Simulation summary

beta-SiC, I at the C position, charge state +3, free-carrier scattering neglected, defect concentration 1 × 10²⁰ cm⁻³, T = 300 K, RTA by r2SCAN + T-matrix and Boltzmann transport (remark: this method missed its lab check on dopants that give free carriers; the defect's scattering is probably a little low; may not be converged in the phonon mesh) → ν at 50% cumulative κL 2.0 THz, Λph at 50% cumulative κph 1500 nm